Sc2TeS2 in Immm, Pr on Sc's site, in the growth that favours it most; r²SCAN+rVV10 with HSE06 band edges; defect formation energy with EF halfway between the VBM and CBM: 0.99 eV
Sc2S3 in C2/m, No. 12, substitutional fluorine on the sulfur site, 4i, frac. coords. 0.26 0 0.76, growth conditions minimizing the defect's E_form; r²SCAN with HSE06 band edges; defect formation energy with EF halfway between the VBM and CBM: 0.05 eV